According to r2SCAN+rVV10, a freestanding Hf$_{0.5}$Zr$_{0.5}$O$_2$ membrane with (112) faces and 8 cation layers, derived from the tetragonal P42/nmc polymorph (clean slab, Hf and Zr on alternating planes, indexed to a 3.6 × 3.6 × 5.2 Å bulk cell) (remark: not checked against measurements; the film left that phase as it relaxed, and what it became depends on the search) has a mean cation Bader charge in cation layer 1 (counted from the surface, mean of both faces) of 2.59 e, a mean cation Bader charge in cation layer 2 (counted from the surface, mean of both faces) of 2.66 e, a mean cation Bader charge in cation layer 3 (counted from the surface, mean of both faces) of 2.67 e and a mean cation Bader charge in cation layer 4 (counted from the surface, mean of both faces) of 2.67 e.
At the r2SCAN+rVV10 level, a free-standing (112) film of 7 cation layers cut from tetragonal (P42/nmc) ZrO2 (indexed on a 3.6 × 3.6 × 5.2 Å cell, bare) (remark: not checked against measurements) shows a mean cation Bader charge in cation layer 1 (counted from the surface, mean of both faces) of 2.60 e, a mean cation Bader charge in cation layer 2 (counted from the surface, mean of both faces) of 2.66 e, a mean cation Bader charge in cation layer 3 (counted from the surface, mean of both faces) of 2.70 e and a mean cation Bader charge in cation layer 4 (counted from the surface, mean of both faces) of 2.68 e.
According to r2SCAN+rVV10, an unsupported (010) nanosheet comprising 6 cationic layers of m-HfO$_2$ (P21/c) (adsorbate density 4 H$_2$O/26 Å² on each face) (remark: not checked against measurements) has a mean cation Bader charge in cation layer 1 (counted from the surface, mean of both faces) of 2.67 e, a mean cation Bader charge in cation layer 2 (counted from the surface, mean of both faces) of 2.65 e and a mean cation Bader charge in cation layer 3 (counted from the surface, mean of both faces) of 2.65 e.
According to r2SCAN+rVV10, a free-standing (100) film of 6 cation layers cut from brookite (Pbca) TiO2 (indexed on a 9.2 × 5.4 × 5.1 Å cell, with 1 HF taken up on each face per 28 Å² cell) (remark: not checked against measurements) has a mean cation Bader charge in cation layer 1 (counted from the surface, mean of both faces) of 2.31 e, a mean cation Bader charge in cation layer 2 (counted from the surface, mean of both faces) of 2.35 e and a mean cation Bader charge in cation layer 3 (counted from the surface, mean of both faces) of 2.35 e.